DFT results

Q: What does HSE12s give for trigonal Co-Ag-Cu compound Co3Ag4Cu5 (P3m1)?
A: The net magnetization is 0.56 μ_B/atom.

When CoNi (Fm-3m) is measured, the saturation moment per atom is 1.2 μB (extrapolated to 0 K and infinite field, magnetic induction).
Task: estimate the optB86b-vdW result for CoNi (C2/m).
Answer: net magnetization 1.15 μ_B/atom

Task: estimate the r²SCAN result for tetragonal Hf-Ta-Mn compound HfTa2Mn3 (I4/mmm) (I4/mmm ordering, 56% unlike pairs) (remark: doubtful: the cells may be in different spin or electronic states, so their differences needn't come from the stated change).
Answer: net magnetization 0.07 μ_B/atom

Q: What does PBEsol+U give for tetragonal ReNCl (P4/nmm)?
A: The net magnetization is 0.13 μ_B/atom.